Crystal; Case; Theory; Remark; Result
dried amorphous SiO2, with strained, exposed Si and 1.4 free OH per nm²; "MoCl5 adsorbed on a full inhibitor layer of butanethiol (bound by BuSH → C4H9S* + H*; 0.7 per nm²), 1.45 nm² cell, gas at 10 Pa"; transition-state theory on r2SCAN+rVV10; "not checked against measurements; one patch of a glass that a learned potential made; the slab has a lower form; with estimated vibrations"; lg θeq for molecular adsorption at 400 °C, with no reactions considered -7.8
bare (0001) face of ruthenium; "trimethylaluminium adsorbed on a full inhibitor layer of (dimethylamino)trimethylsilane (bound by SiMe3(NMe2) → SiC5H14N* + ½ H2; 1.9 per nm²), less one molecule per cell,, 1.57 nm² cell, gas at 10 Pa"; transition-state theory on rev-vdW-DF2//r2SCAN+rVV10; "not checked against measurements; with estimated vibrations"; lg θeq for molecular adsorption at 250 °C, with no reactions considered 0.0
bare W(110); "MoCl5 adsorbed on a full inhibitor layer of diethyl sulfide (bound by Et2S → C2H5S* + C2H5*; 2.7 per nm²), 1.48 nm² cell, gas at 10 Pa"; transition-state theory on r2SCAN+rVV10; "not checked against measurements; the inhibitors move aside, over an unknown barrier; with estimated vibrations"; lg θeq for molecular adsorption at 400 °C, with no reactions considered 0.0
amorphous HfO2 with 6.7 OH per nm²; "HfI4 adsorbed on a full inhibitor layer of acetylacetone (enol) (bound by Hacac + OH* → C5H7O2* + H2O; 3.3 per nm²), less one molecule per cell,, 1.19 nm² cell, gas at 10 Pa"; transition-state theory on optB88-vdW//r2SCAN+rVV10; "not checked against measurements; one patch of a glass that a learned potential made; with estimated vibrations"; lg θeq for molecular adsorption at 250 °C, with no reactions considered -1.9
OH-terminated wz-CoO(0001), 5.7 bridge-bonded OH per nm², a model for cobalt's native oxide; "MoCl5 adsorbed on a full inhibitor layer of acetic acid (bound by AcOH + OH* → C2H3O2* + H2O; 5.7 per nm²), 1.40 nm² cell, gas at 10 Pa"; transition-state theory on HSE06-D3(BJ)//r2SCAN+rVV10; "not checked against measurements; its electronic state is in doubt; the adsorbed precursor is ionized, so this holds only at about one per cell; with estimated vibrations"; lg θeq for molecular adsorption at 400 °C, with no reactions considered -10.1
NH2/NH-terminated amorphous Si3N4 (4.3 NH2/nm², 4.3 NH/nm²); "tetrakis(dimethylamido)molybdenum adsorbed on a full inhibitor layer of acetylacetone (enol) (bound by Hacac + NH2* → C5H7O2* + NH3; 3.4 per nm²), less one molecule per cell,, 1.16 nm² cell, gas at 10 Pa"; transition-state theory on rev-vdW-DF2//r2SCAN+rVV10; "not checked against measurements; one patch of a glass that a learned potential made; the slab has a lower form; with estimated vibrations"; lg θeq for molecular adsorption at 250 °C, with no reactions considered -6.4
a-Al2O3 (7.2 OH/nm²); (tert-butyl)phosphine adsorbed, 1.11 nm² cell, gas at 10 Pa; transition-state theory on optB88-vdW//r2SCAN+rVV10; "not checked against measurements; one patch of a glass that a learned potential made; the slab has a lower form"; lg θeq for molecular adsorption at 250 °C, with no reactions considered -4.1
bare Mo(110); "MoCl5 adsorbed on a full inhibitor layer of benzotriazole (bound by benzotriazole → C6H5N3*; 2.0 per nm²), 1.54 nm² cell, gas at 10 Pa"; transition-state theory on optB88-vdW//r2SCAN+rVV10; "not checked against measurements; the inhibitors move aside, over an unknown barrier; with estimated vibrations"; lg θeq for molecular adsorption at 400 °C, with no reactions considered 0.0
clean TiN(100); "H2 adsorbed on a full inhibitor layer of hexamethyldisilazane (bound by SiMe3(NHSiMe3) → Si2C6H18N* + ½ H2; 1.7 per nm²), 1.78 nm² cell, gas at 10 Pa"; transition-state theory on rev-vdW-DF2//r2SCAN+rVV10; r2SCAN+rVV10 missed its lab check on layers' densities and losses; lg θeq for molecular adsorption at 250 °C, with no reactions considered -6.3
hydroxylated m-ZrO2(-111) slab carrying 4.5 bridging OH per nm²; "H2O adsorbed on a full inhibitor layer of butylphosphonic acid (bound by BuPO3H2 + OH* → PC4H10O3* + H2O; 4.5 per nm²), 1.33 nm² cell, gas at 10 Pa"; transition-state theory on r2SCAN+rVV10; "this method missed its lab check on layers' densities and losses; the reference surface relaxed to a lower form"; lg θeq for molecular adsorption at 250 °C, with no reactions considered -7.1
amorphous TiO2 with 4.1 OH per nm², carrying the product of O-H* + Ru(PhEt)(Et-chd) → O-Ru(PhEt)(Et-chd·H)*; H2 adsorbed, 1.46 nm² cell, gas at 10 Pa; transition-state theory on r2SCAN+rVV10; "not checked against measurements; one patch of a glass that a learned potential made; the precursor's own reaction is doubtful"; lg θeq for molecular adsorption at 250 °C, with no reactions considered -7.4
bare Cu(111); H2 adsorbed, 0.88 nm² cell, gas at 10 Pa; transition-state theory on rev-vdW-DF2//r2SCAN+rVV10; this method missed its lab check on desorption; lg θeq for molecular adsorption at 250 °C, with no reactions considered -6.7